Task: estimate the r2SCAN on HSE06 geometries result for a nearest-neighbor Si_B–V_B pair in c-BN (charge 0, spin 1, about Cs symmetry, nucleus: B with 4 N at 1.52 to 1.59 Å, 3.06 Å from the atom with the most spin, mean of 2 alike).
Answer: nuclear quadrupole coupling constant of ¹¹B -0.54 MHz and net spin within the atom's Voronoi cell -0.002 electrons